crystal  case  functional  ionization potential [eV]
PtTeS  two-dimensional (2D) nanosheet  DFT (PBE)  4.88